formula & space group & functional & result \\
\hline
AlTa3(PO4)6 & R3 & r2SCAN & VB1–VB2 splitting 0.02 eV \\
U$_{2}$CrTl$_{3}$S$_{6}$ & C2/m, #12 & r²SCAN+rVV10 & density of states at the Fermi level with spin-orbit coupling 0.26 per eV per atom \\
YCo3Cu2 & P6/mmm & r2SCAN & zz component of the Y electric-field-gradient tensor in its principal axis system 2.81 ×10²¹ V/m²; electric field gradient asymmetry η at the yttrium nucleus 0.00; zz component of the Co electric-field-gradient tensor in its principal axis system 4.93 ×10²¹ V/m²; electric field gradient asymmetry η at the cobalt nucleus 0.45; size of the Co NMR quadrupolar coupling C$_{Q}$ 50.1 MHz; highest nuclear quadrupole resonance frequency of cobalt 10.5 MHz \\
Mo4AlGeC2 & P-6m2 & r2SCAN & C$_{abs}$/V of a small sphere in water (400–700 nm) 14 μm²/μm³; C$_{abs}$/V of a small sphere in water (700–1350 nm) 4.3 μm²/μm³ \\